Calculated properties

| Formula | Case | Functional | Remark | Quadrupole coupling C_Q of ⁷¹Ga [MHz] |
|---|---|---|---|---|
| amorphous Ga-Zn oxide (Ga:Zn = 5:1) | Ga atom (bonded to 4 O; 3.14 Å from the defect) at an O vacancy (charge 0; the missing O was bonded to 3 Ga; nearest metals Ga at 1.5 Å, Ga at 1.6 Å, Ga at 2.2 Å, Ga at 3.1 Å and Zn at 3.5 Å) | HSE06 on r2SCAN geometries | such values missed their lab check; a learned potential made the glass | 10.1 |